First-principles data

Q: What does HSE06 give for Ba2MnO8P2 (C2/m, no. 12) (under biaxial strain of +1.6% in the (001) plane)?
A: The lattice constant a is 12.40 angstrom, the lattice constant b is 5.377 angstrom, the cell parameter along the c axis is 6.836 angstrom, the density is 3.928 g/cc, the average nearest-neighbor distance is 1.763 angstrom and the shortest O–neighbor distance in the first coordination shell is 1.524 angstrom.

Q: What does HSE06 give for CdMg2Se4Sn (C2/m, no. 12) (under biaxial strain of +1.5% in the (010) plane)?
A: The lattice constant a is 13.59 angstrom, the lattice constant b is 3.960 angstrom, the cell parameter along the c axis is 7.011 angstrom, the density is 5.322 g/cc, the average nearest-neighbor distance is 2.796 angstrom and the shortest Se–neighbor distance in the first coordination shell is 2.741 angstrom.

Q: What does r2SCAN give for CrPt9Sc2 (P4/mmm, no. 123)?
A: The lattice constant a is 3.956 angstrom, the cell parameter along the c axis is 11.89 angstrom, the density is 16.93 g/cc and the average nearest-neighbor distance is 2.783 angstrom.

Q: What does HSE06 give for CsPbBr3 (P4/mbm) (-1% uniaxial strain along [001])?
A: The lattice constant a is 8.298 angstrom, the cell parameter along the c axis is 5.974 angstrom, the density is 4.682 g/cc, the average nearest-neighbor distance is 3.148 angstrom, the shortest Cs–neighbor distance in the first coordination shell is 3.744 angstrom and the distance from cesium to the furthest atom in its first coordination sphere is 4.149 angstrom.
As measured, unstrained CsPbBr3 (orthorhombic, Pnma) has a density of 4.87 g/cm³ (300 K).